Simulation summary

ordered AgBr₀.₅I₀.₅ (P6₃mc, No. 186), two-dimensional crystal, 2 layers / PBE0@PBE (remark: doubtful) / electron affinity (EA) 4.16 eV
Ge₁₄Sb₂Se₁₉ (R3, No. 146), far pair / PET-OMat-S (machine-learned potential) (remark: doubtful: it includes the strain energy of another functional's geometry) / pair interaction energy (negative = attractive) -0.180 eV
Au2In (Cmc21) / DFT-LDA / D(E) averaged from about 0.4 eV below to about 0.4 eV above EF 0.303 states/eV per atom
Al2Si2O7 (C2/m) / MACE-MPA-0+D3(BJ) (machine-learned potential) / shear modulus (VRH average) 75.51 GPa / Young's modulus (Voigt–Reuss–Hill average) 199.2 GPa / Poisson's ratio (Voigt–Reuss–Hill average) 0.319 / longitudinal wave velocity of the polycrystalline aggregate 9.151 km/s / polycrystalline transverse sound velocity 4.720 km/s / θD^el 732.9 K